[RPBE] substitutional Al on Si sites at the (111) twin boundary of MnP-type NiSi, areal solute density 1/1.14 nm⁻² (remark: not checked against measurements): lowest segregation energy, referenced to a substitutional site in bulk NiSi (negative values favour segregation) = 0.07 eV